r2SCAN gives the Zr12C8S5 (0001) surface [R3m, No. 160] a surface energy σ of 0.0 J m⁻².
r2SCAN+rVV10 gives the (31-1) surface of RbAuCl4 [C2/c] a surface energy σ of 0.2 J m⁻².
r2SCAN gives the lead hafnium oxide (0001) surface [R-3, No. 148] a surface energy σ of 0.0 J m⁻².
r2SCAN gives the Ru2Ir3B3 (10-11) surface [P3m1, No. 156] a surface energy σ of 2.3 J m⁻².
r2SCAN+D4 predicts that the TaS5 (010) surface [P21/m, No. 11] (remark: perhaps lowered by a distortion) has a surface energy σ of 0.3 J m⁻².
r2SCAN predicts that the YCu4Au (331) surface [F-43m, No. 216] has a surface energy σ of 1.6 J m⁻².
r2SCAN gives the tetragonal triiron boride (310) surface [I-4, No. 82] a surface energy σ of 2.6 J m⁻².
r2SCAN+rVV10 predicts that the ZnGaSbTe (010) surface [Pmn21, No. 31] has a surface energy σ of 0.4 J m⁻².
r2SCAN+U gives the Ni3Mn3V4O16 (110) surface [C2221, No. 20] a surface energy σ of 0.9 J m⁻².
r2SCAN predicts that the (111) surface of K2W2O7 [Cmce] has a surface energy σ of 0.4 J m⁻².
r2SCAN+rVV10 predicts that the Sb3Te2S2 (20-1) surface [C2/m, No. 12] (remark: perhaps lowered by a distortion) has a surface energy σ of 0.2 J m⁻².
r2SCAN gives the TlIn7Ga16N24 (010) surface [Pm, No. 6] a surface energy σ of 1.7 J m⁻².